| Crystal | Case | Method | Bond length from Si to the ligand's carboxyl O [Å] | Shortest bond length from Si to hydroxide [Å] | Longest bond length from Si to hydroxide [Å] |
|---|---|---|---|---|---|
| [Si(C2H3O2)(OH)3](aq) | tetrahedral, singlet, ligand bound by 1 carboxyl O; ligand, in any protonation state: acetate | B3LYP-D4/C-PCM with no outer waters | 1.681 | 1.618 | 1.626 |
| [Si(C2H3O2)(OH)4]− in water | trigonal bipyramidal, singlet, ligand bound by 1 carboxyl O; ligand, in any protonation state: acetate | B3LYP-D4/C-PCM with no outer waters | 1.935 | 1.666 | 1.741 |